DFT results

Q: What does r²SCAN with HSE06's shift give for melt-quenched amorphous arsenic-tellurium-sulfur (33 at.% As, 57 at.% Te and 10 at.% S) (remark: a learned potential made the glass)?
A: The refractive index at 1550 nm is 4.259.